Calculated properties

crystal, theory, γ_int [J/m^2]
Ta5Si3/AlSb(001), r²SCAN, 1.39
ZrCu5 on Ge(111), r²SCAN, 0.27
PtGa2/c-BN(110), r²SCAN, 3.77
Mo3Ge/AlN(10-10), r²SCAN, 2.19
La3Sn7/BAs(001), r²SCAN, -0.12
VNi2Ga/c-BN(001), r²SCAN, 3.89
LaRu2 on 4H-SiC(000-1), r²SCAN, 0.77
RhGe on AlN(000-1), r²SCAN, 2.05